DFT results

Formula & Space group & Method & K_0 [GPa] \\
\hline
O₆Sc₃Y & #148 & MACE-MPA-0 (machine-learned potential) & 129 \\